## LiP (lithium monophosphide) (space group P2₁/c, no. 14)
DFT (PBE) results
density: 2.01 g/cm³
energy relative to the most stable decomposition products: -13 meV/atom
energy of cohesion: 3.09 eV per atom
lab value: density 2.022 g/cm³ (LiAs type, single crystal, X-ray density, X-ray diffraction)

## Co5Al3O12 (space group Pc)
DFT (r2SCAN) results
total magnetic moment per atom: 0.0 μB per atom

## CrMnFe₄As₂ (space group Amm2, no. 38)
DFT (r2SCAN) results
total magnetic moment per atom: 0.0 μB per atom

## Mg(NO₃)₂ (magnesium nitrate) (space group Pa-3, no. 205)
r²SCAN+rVV10 results
total magnetic moment per atom: 0.0 μB per atom